The (001) facet of CoTe3 [Pnnm, #58] (slab: large) was studied in the study of adsorption in BEEF-vdW (on RPBE's structures), where its σ_BEEF-vdW(ΔE_ads(H)) equals 0.12 eV, its σ_BEEF-vdW(ΔE_ads(S)) equals 0.13 eV and its σ_BEEF-vdW(ΔE_ads(H) − ΔE_ads(S)) equals 0.10 eV.

The (111) facet of Ni12GaB5 [Immm, #71] was studied in the study of adsorption in BEEF-vdW (on RPBE's structures), where its σ_BEEF-vdW(ΔE_ads(H)) equals 0.08 eV, its σ(E_ads) of CO from the BEEF-vdW ensemble equals 0.18 eV and its BEEF-vdW ensemble uncertainty in the adsorption energy difference between H and CO equals 0.12 eV.

The (0001) facet of Ti4Ta2PtAu3C4 [R-3m, #166] (slab: large) was studied in the study of adsorption in BEEF-vdW (on RPBE's structures), where its σ_BEEF-vdW(ΔE_ads(H)) equals 0.11 eV, its σ(E_ads) of OH from the BEEF-vdW ensemble equals 0.17 eV and its BEEF-vdW ensemble uncertainty in the adsorption energy difference between H and OH equals 0.19 eV.

Within the study of adsorption in BEEF-vdW (on RPBE's structures), the (100) facet of Ni7RhAs7Se8S [P1, #1] (slab: large) is found to have a σ_BEEF-vdW(ΔE_ads(H)) of 0.09 eV, a σ_BEEF-vdW(ΔE_ads(S)) of 0.22 eV and a σ_BEEF-vdW(ΔE_ads(H) − ΔE_ads(S)) of 0.20 eV.

Within the study of adsorption in BEEF-vdW (on RPBE's structures), the (100) facet of spinel AlV2O4 [Fd-3m, #227] (slab: large) is found to have a σ_BEEF-vdW(ΔE_ads(H)) of 0.12 eV.

Within the study of adsorption in BEEF-vdW (on RPBE's structures), the (211) facet of Mg2Cu [I4/mcm, #140] (slab: large) is found to have a σ_BEEF-vdW(ΔE_ads(H)) of 0.07 eV.

Within the study of adsorption in BEEF-vdW (on RPBE's structures), the (011) facet of PtSi2 [Pnnm, #58] (slab: large) is found to have a σ_BEEF-vdW(ΔE_ads(H)) of 0.15 eV, a σ(E_ads) of CO from the BEEF-vdW ensemble of 0.12 eV and a BEEF-vdW ensemble uncertainty in the adsorption energy difference between H and CO of 0.17 eV.

Within the study of adsorption in BEEF-vdW (on RPBE's structures), the (100) surface of IrBi2 [Pa-3] (slab: large) is found to have a σ_BEEF-vdW(ΔE_ads(H)) of 0.09 eV, a σ_BEEF-vdW(ΔE_ads(S)) of 0.13 eV and a σ_BEEF-vdW(ΔE_ads(H) − ΔE_ads(S)) of 0.11 eV.

Within the study of adsorption in BEEF-vdW (on RPBE's structures), the (0001) facet of Hf5Ti2Sn2N6 [P-3m1, #164] (slab: large) is found to have a σ_BEEF-vdW(ΔE_ads(H)) of 0.08 eV, a σ(E_ads) of OH from the BEEF-vdW ensemble of 0.14 eV and a BEEF-vdW ensemble uncertainty in the adsorption energy difference between H and OH of 0.12 eV.

Within the study of adsorption in BEEF-vdW (on RPBE's structures), the (001) facet of Pt18Te17 [Cm, #8] (slab: large) is found to have a σ_BEEF-vdW(ΔE_ads(H)) of 0.15 eV, a σ(E_ads) of OOH from the BEEF-vdW ensemble of 0.46 eV and a BEEF-vdW ensemble uncertainty in the adsorption energy difference between H and OOH of 0.34 eV.

The (01-12) facet of YAg4Sn3Te8 [R-3m, #166] (slab: large) was studied in the study of adsorption in BEEF-vdW (on RPBE's structures), where its σ_BEEF-vdW(ΔE_ads(H)) equals 0.18 eV, its σ(E_ads) of CO from the BEEF-vdW ensemble equals 0.15 eV and its BEEF-vdW ensemble uncertainty in the adsorption energy difference between H and CO equals 0.14 eV.

The (001) facet of Ti3W2SbAs9 [C2/m, #12] (slab: large) was studied in the study of adsorption in BEEF-vdW (on RPBE's structures), where its σ_BEEF-vdW(ΔE_ads(H)) equals 0.13 eV, its σ(E_ads) of CO from the BEEF-vdW ensemble equals 0.13 eV and its BEEF-vdW ensemble uncertainty in the adsorption energy difference between H and CO equals 0.12 eV.

The (001) facet of La3SmInSbAs3 [P4/nmm, #129] (slab: large) was studied in the study of adsorption in BEEF-vdW (on RPBE's structures), where its σ_BEEF-vdW(ΔE_ads(H)) equals 0.10 eV, its σ(E_ads) of CO from the BEEF-vdW ensemble equals 0.16 eV and its BEEF-vdW ensemble uncertainty in the adsorption energy difference between H and CO equals 0.14 eV.

Within the study of adsorption in BEEF-vdW (on RPBE's structures), the (10-12) surface of TiCuSn [P63mc] (slab: large) is found to have a σ_BEEF-vdW(ΔE_ads(H)) of 0.10 eV.

The (001) surface of Hf2Zr4Ru5Pd2Ag2 [I4/mmm] (slab: large) was studied in the study of adsorption in BEEF-vdW (on RPBE's structures), where its σ_BEEF-vdW(ΔE_ads(H)) equals 0.11 eV, its σ(E_ads) of OH from the BEEF-vdW ensemble equals 0.25 eV and its BEEF-vdW ensemble uncertainty in the adsorption energy difference between H and OH equals 0.27 eV.

Within the study of adsorption in BEEF-vdW (on RPBE's structures), the (001) facet of Y2ZrRu2Ag2 [I4/mmm, #139] (slab: large) is found to have a σ_BEEF-vdW(ΔE_ads(H)) of 0.11 eV, a σ(E_ads) of CO from the BEEF-vdW ensemble of 0.06 eV and a BEEF-vdW ensemble uncertainty in the adsorption energy difference between H and CO of 0.11 eV.